DFT results

F on O's site next to a vacancy of Si in ZrSiO4 (I41/amd) (charge 0, spin 1/2, about Cs symmetry, nucleus: Zr with 8 O at 2.14 to 2.20 Å, 2.16 Å from the atom with the most spin) was studied in HSE06 (remark: the isotropic part is numerically unsure by about 3 MHz; the isotropic part lacks core polarization), where its a_iso(⁹¹Zr) equals 4.10 MHz.